Within r2SCAN, the Pd_{Cu} defect in Pt5Cu2Ga intermetallic (Pbam, #55) (1 of 8 replaced) is found to have an energy of substitution of 0.31 eV.